DFT results

RPBE ΔSCF on r2SCAN+rVV10 geometries predicts that a surface Ru atom (bonded to 9 Ru, and to C of the adsorbate; 0.1 Å above the adsorbate-free surface's top heavy atom) beside intact adsorbed Co(CO)3(NO) on pristine Ru(0001) (0.99 nm⁻² coverage) (remark: its lab check passed, but had no case like this; partly dissociated, with a bond stretched by over 18%) has a Ru 3d5/2 core-level binding energy relative to EF (calibrated against one experimental peak) of 279.74 eV and a Ru 3d5/2 relative binding energy (substrate line set to zero) of -0.26 eV. r2SCAN+rVV10 gives initially clean bixbyite Y2O3(111) with 4.6 O atoms per nm² each replaced by 2 Br (in-plane supercell area: 1.94 nm2) (remark: a rebuilt layer, which a real surface needn't reach; from a provisional projection) a mean ICOHP of the intact Y–O back bonds before modification, for surface Y bonded to 3 Br of the added atoms of -3.77 eV and a back-bond strength as mean ICOHP after modification, intact Y–O bonds of surface Y bonded to 3 added Br of -3.79 eV. rev-vdW-DF2//r2SCAN+rVV10 gives the reaction N(surface) + 3 HF(g) → 3 F(surface) + NH3(g) on F- and NH-bearing amorphous Si3N4, restructured, with 2.6 N/nm² swapped for 3 F apiece (in-plane supercell area: 1.16 nm2) (remark: not checked against measurements; a rebuilt layer, which a real surface needn't reach; its edge-sharing tetrahedra may be unusually reactive; one patch of a glass that a learned potential made) a mean ΔE_rxn from 1.7 nm⁻² up to this coverage of -2.66 eV. HSE06 on r2SCAN geometries gives an O atom (bonded to 3 In and 1 Zn; 3.20 Å from the defect) at an O vacancy (charge 0; the missing O was bonded to 1 In and 3 Zn; nearest metals Zn at 1.7 Å, Zn at 1.7 Å, Zn at 1.7 Å, In at 2.5 Å and In at 3.4 Å) in amorphous indium zinc oxide with an atomic In:Zn ratio of 1:5 (remark: such values missed their lab check; a learned potential made the glass) a ¹⁷O QCC (C_Q) of 3.18 MHz. r2SCAN on HSE06 geometries gives a S–vacancy defect pair (S(O)–V(Hf)) in monoclinic hafnium oxide [P2_1/c] (charge -1, spin 1/2, on the O site with 3 Hf at a mean 2.08 Å, about C1 symmetry, nucleus: Hf with 6 O at 1.96 to 2.24 Å and 1 S at 2.77 Å, 2.77 Å from the atom with the most spin) (remark: this charge is never the stable one; the isotropic part lacks core polarization) an isotropic component of the ¹⁷⁷Hf hyperfine tensor of 3.56 MHz and a dipolar ¹⁷⁷Hf hyperfine coupling constant T (A∥ = a_iso + 2T) of 0.57 MHz. r2SCAN ΔSCF on r2SCAN+rVV10 geometries gives a Cl atom (bonded to 2 Zn of the surface) of reacted TaCl5 (split into Cl4Ta (on F, O and Zn) and Cl (on Zn)) on fluorinated ZnO(10-10) surface of wurtzite, 11.9 F per nm² (0.75 nm⁻² coverage) (remark: its lab check passed, but had no case like this; the surface is metastable, as it has a lower form; other products may be lower) a Cl 2p3/2 BE (vs. E_vac of the adsorbate-free surface, one-point calibration to experiment) of 205.48 eV. PBEsol on HSE06 geometries predicts that a substitutional Au atom (Au(Ge)) in germanium (at the measured lattice, charge -2, spin 1/2, about Cs symmetry, nucleus: Ge with 4 Ge at 2.45 to 2.46 Å, 2.45 Å from the atom with the most spin, mean of 2 alike) (remark: not a gapped ground state in this method; sensitive to the k-mesh) has an atomic spin population (Voronoi partitioning) of 0.023 electrons. r2SCAN predicts that an O atom (bonded to 2 In and 2 Zn; 2.54 Å from the defect) at an O vacancy holding one H (charge -1; as H on metal; the missing O was bonded to 1 In and 2 Zn; nearest metals Zn at 1.7 Å, In at 1.9 Å, Zn at 2.0 Å, Zn at 3.1 Å and Zn at 3.4 Å) in amorphous indium zinc oxide with an atomic In:Zn ratio of 1:1 (remark: such values missed their lab check; a learned potential made the glass; it may ionize in a larger cell; metals trap two of the electrons, and in HSE06 such forms are almost never as stable as charge +1) has a ¹⁷O QCC (C_Q) of -1.03 MHz and an asymmetry parameter η of the electric field gradient tensor of 0.84. PBEsol ΔSCF on r2SCAN+rVV10 geometries gives a C atom (in C9H17N2Zr; bonded to 3 H and N; C-N 1.47 Å; one of 2 alike) of the adsorbed product of the step O-H* + ZrCp(NMe2)3 → O-Zr(C5H5)(NMe2)2* + HNMe2 on hydroxylated (001) face of monoclinic-phase ZrO2 bearing 7.5 bridging OH groups per square nanometer (0.93 nm⁻² coverage) (remark: its lab check passed, but had no case like this; the product may have lower forms) a C 1s BE (vs. E_vac of the adsorbate-free surface, one-point calibration to experiment) of 290.34 eV. r2SCAN predicts that O interstitial near the amorphous Al2O3/amorphous In3GaZn2O8 interface (2.4 Å into the amorphous In3GaZn2O8 layer from interface #1, charge-+2 geometry bonded to 2 Ga + 1 O, charge--2 geometry bonded to 2 Ga + 1 Zn) (remark: one site in one model; the glass itself may hold the carrier; the defect moves or rebonds away from this site; the same calculation in HSE06 missed its lab check) has an ε(+1/0) − E_VBM, a-In3GaZn2O8 of 0.24 eV. optB88-vdW//rev-vdW-DF2 predicts that the reaction SiH3Cl* → SiH3* + Cl* on Si-terminated CoSi2(111) precovered with 3.4 (EtCp) per nm² (1.49 nm² cell) (remark: the same calculation in rev-vdW-DF2 missed its lab check on clean surfaces' barriers; the layer rearranges into a lower form than its reference; the surface itself rearranges; the layer has a lower arrangement that the search missed; no saddle, and the path may rise further) has an energy of the highest point on the proposed reaction path with respect to the isolated adsorbed products of 2.59 eV. HSE06 on r2SCAN geometries predicts that an O atom (bonded to 1 In and 3 Zn; 2.73 Å from the defect) at an O vacancy (charge 0; the missing O was bonded to 1 In and 3 Zn; nearest metals Zn at 1.6 Å, In at 1.6 Å, Zn at 2.2 Å, Zn at 2.8 Å and In at 3.3 Å) in amorphous indium zinc oxide with an atomic In:Zn ratio of 1:2 (remark: such values missed their lab check; a learned potential made the glass; it may ionize in a larger cell) has a ¹⁷O QCC (C_Q) of -3.62 MHz.